Simulation summary

titanium niobium nickel silicide TiNbNiSi₃ (Amm2) by r²SCAN → lattice parameter a 3.538 Å, unit cell dimension b 3.563 Å, c lattice constant 13.34 Å, calculated density 5.604 g/cc, mean nearest-neighbor separation 2.540 Å